Computed values

9.7 nm⁻² geminal-silanol α-quartz SiO2(0001) modified by 4.2 nm⁻² HCl, recoil ejection of H2O from the surface, kick along the outward normal to the group H2O as a whole, which has 1 O-Si bond to the surface and whose O lies 3.30 Å below the highest atom, 1.44 nm² cell at 0 K, one trajectory after a recoil of 7.016 eV; r2SCAN molecular dynamics (remark: may be off, as the trajectory didn't conserve energy well); gain in potential energy (at 6.47 fs) 1.77 eV; gain in potential energy (at 14.95 fs) 3.48 eV; gain in potential energy (at 33.98 fs) 3.64 eV; gain in potential energy (at 121.77 fs) 5.16 eV; gain in potential energy (at 147.99 fs) 4.85 eV; gain in potential energy (at 173.53 fs) 5.13 eV
clean amorphous Al2O3 surface, one impact of a neutral 25 eV Ar atom, incident along the normal, aimed at a point 0.1 Å from the middle of the widest gap between the top atoms, on a line that passes 0.60 Å from O 1.6 Å below the top and 1.78 Å from Al 1.7 Å below the top, slab at 0 K, depths below the host's highest atom, negative above it; r2SCAN molecular dynamics (remark: the total energy wasn't well conserved; one trajectory, not a mean; a learned potential made the glass); gain in potential energy (at 1.2 fs) -0.03 eV; gain in potential energy (at 7.1 fs) 0.14 eV; gain in potential energy (at 13.1 fs) 1.80 eV; gain in potential energy (at 19.6 fs) 7.67 eV; gain in potential energy (at 21.2 fs) 8.43 eV; gain in potential energy (at 29.7 fs) 9.25 eV
pristine Al(111) after an uptake of 7.3 Cl atoms nm⁻², recoil ejection of Cl from the surface, kick along the outward normal to the Cl atom, which has 1 Cl-Al bond to the surface and is outermost, 0.83 nm² cell at 0 K, one trajectory after a recoil of 6.661 eV; r2SCAN molecular dynamics; gain in potential energy (at 9.02 fs) 1.08 eV; gain in potential energy (at 19.54 fs) 2.46 eV; gain in potential energy (at 32.09 fs) 3.54 eV; gain in potential energy (at 44.57 fs) 4.20 eV; gain in potential energy (at 62.09 fs) 4.69 eV; gain in potential energy (at 78.56 fs) 4.90 eV
initially bare monoclinic HfO2(-111), after adding 10.7 HF per nm², one impact of a neutral 25 eV Ar atom, incident along the normal, on a line that passes 1.26 Å from H 0.3 Å below the top and 1.79 Å from F 0.2 Å below the top, slab at 0 K, depths below the host's highest atom, negative above it; r2SCAN molecular dynamics (remark: the total energy wasn't well conserved; one trajectory, not a mean); gain in potential energy (at 35.8 fs) 9.59 eV; gain in potential energy (at 44.8 fs) 17.11 eV; gain in potential energy (at 84.7 fs) 13.58 eV; gain in potential energy (at 118.7 fs) 13.21 eV; gain in potential energy (at 134.4 fs) 11.63 eV; gain in potential energy (at 166.2 fs) 11.33 eV